A surface Ru atom (bonded to H and 9 Ru; 1.2 Å below the adsorbate-free surface's top heavy atom; one of 3 alike) beside intact adsorbed Al(NMe2)3 on Ru(0001)-(2×2) with 0.25 ML of O in hcp sites (surface coverage 0.99 nm⁻²) was studied in PBEsol ΔSCF on r²SCAN+rVV10 geometries (remark: its lab check passed, but had no case like this), where its core-level Ru 3d5/2 binding energy (from the Fermi level, calibrated to one measured line) equals 279.63 eV and its core-level Ru 3d5/2 binding-energy shift (relative to the substrate's own line) equals -0.36 eV.